Computed values

Within r2SCAN, BaSbAsO6 (P312) is found to have a lowest zone-centre optic mode frequency (negative when imaginary) of 93.96 cm^-1, an average lattice thermal conductivity at room temperature of 8.013 W/m-K, a 300 K lattice thermal conductivity (LTC) transverse to the c axis of 9.767 W/m-K, a c-axis component of the lattice thermal conductivity tensor at room temperature of 4.505 W/m-K and an average κ_L at room temperature (isotopically pure) of 8.062 W/m-K. Within PBEsol, Sc3LuN4 (P-43m) is found to have a lowest zone-centre optic mode frequency (negative when imaginary) of 166.1 cm^-1, an average ε_∞ of 6.746, an average lattice thermal conductivity at room temperature of 33.95 W/m-K, an average κ_L at room temperature (isotopically pure) of 33.97 W/m-K, an isotropically averaged refractive index n(λ → ∞) of 2.597 and a birefringence Δn (n_e − n_o) of 0.000.